Simulation summary

Sr17LaCoTi6Ge2O36 (I4mm, tetragonal) / DFT (r2SCAN) / εs 38.3
BaCo(SO4)2 (C2/m) / r2SCAN+U, with HSE06's ε∞ / εs 8.8
Ba2Hg(BO3)2 (Pbca, orthorhombic) / r2SCAN0 / εs 7.2
LiMgScWN4 (Pc, monoclinic) / DFT (r2SCAN) / εs 13.1
Gd2Ge2O7 (Fd-3m, cubic) / r2SCAN, with HSE06's ε∞ / εs 17.5
CuSi2P3 (Cc, monoclinic) / DFT (r2SCAN) / εs 14.1
Gd3ScO6 (P21/c, monoclinic) / r2SCAN, with HSE06's ε∞ / εs 44.0
AgPa3N4S2 (P-3m1) / hybrid DFT (HSE06) / εs 29.8
Zn3Ge2As4P2H4 (I-42d, tetragonal) / r2SCANh / εs 9.9
NaBaCdGaS4 (I-4) / DFT (r2SCAN) / εs 10.9
Hf2TiGeO8 (I-4, tetragonal) / DFT (r2SCAN) / εs 21.3
Zn2I3Cl3 (C2) / r2SCANh / εs 6.5
Mg3MoAs2S2 (P63/mmc, hexagonal) / DFT (r2SCAN) / εs 18.5
CuAlAs4 (Pc) / hybrid DFT (HSE06) / εs 11.4
LaY7O12 (C2/c, monoclinic) / hybrid DFT (HSE06) / εs 13.5
BeAl3As3Te (Pmn21) / HSEsol / εs 10.0
Zn3BeSe4 (P-43m) / B3LYP / εs 9.4
AgAuCl2 (R-3m, rhombohedral) / HSEsol / εs 5.5
In2AlN3 (Cc, monoclinic) / r2SCANh / εs 10.5
Ba2WO5 (P4mm, tetragonal) / DFT (r2SCAN) / εs 18.1
Ba3SrSc2Ta2O12 (Pn-3m, cubic) / DFT (r2SCAN) / εs 47.8
K2Hf3O6(O2) (Pmmn, orthorhombic) / r2SCAN0 / εs 9.0
La8LuSc5Al2O24 (P-1, triclinic) / DFT (r2SCAN) / εs 29.9
TlNbO2F2 (Pc, monoclinic) / r2SCAN+rVV10 / εs 48.0
Li5Nb5WO18 (P3, trigonal) / r2SCANh / εs 79.3
Sr3Lu4O9 (P2/m) / r2SCAN0 / εs 11.3
BaWO3F2 (Pm, monoclinic) / DFT (r2SCAN) / εs 15.8
BaLa4Ti4O15 (P3c1, trigonal) / DFT (r2SCAN) / εs 69.3; vs measured: BaLa4Ti4O15 (phase not stated): static permittivity = 44.4 (ceramic, at microwave frequency)
BeW3O7 (P63) / r2SCANh / εs 13.0
infinite-layer CaCuO2 / r2SCAN+U, with HSE06's ε∞ / εs 13.3
AlSb / HSE06+D3 / εs 10.9; vs measured: static permittivity = 11 (zincblende)
ZnI2Cl (C2, monoclinic) / r2SCANh / εs 6.5